{"compound": "ZnSrRb2F6", "space_group": "P4/mmm, No. 123", "method": "PBE+D4", "V/N [Å³/atom]": 18.5}
{"compound": "Si6Sn5Ge", "space_group": "P31m", "method": "PET-OMat-S (machine-learned potential)", "V/N [Å³/atom]": 26.8}
{"compound": "Sn2CdZnO6", "space_group": "R3, No. 146", "method": "AM05", "V/N [Å³/atom]": 12.3}
{"compound": "Al2SeS", "space_group": "R3m, No. 160", "method": "PBEsol+D3", "V/N [Å³/atom]": 22.5}